1. monoclinic ZrO2, (Nb(Zr)–C(O)) defect complex, charge -2, spin 1/2, on the O site with 4 Zr at a mean 2.21 Å, about C1 symmetry, nucleus: Zr with 6 O at 2.08 to 2.30 Å and 1 C at 2.15 Å, 3.3 Å from the atom with the most spin: PBEsol on HSE06 geometries (remark: hardly checked against measurements for such a metal; the isotropic part is numerically unsure by about 3 MHz; the isotropic part lacks core polarization) isotropic component of the ⁹¹Zr hyperfine tensor 0.90 MHz